DFT results

rev-vdW-DF2 predicts that single Li atom on suspended single-layer 1H-NbS2 with one V_S in the top face (where it lands from above, in a periodic sheet of 47 atoms) has a Φ (atom side) of 5.35 eV.